DFT results

1. PdPt5Rh4 (space group P4/mmm): r2SCAN + SOC magnetic anisotropy constant 3.48 MJ/m³, magnetic anisotropy energy 0.64 meV per magnetic atom, spin magnetisation 0.07 T
2. Ca5CdSe6 (space group C2/m): r2SCAN+rVV10 volume 25 Å³/atom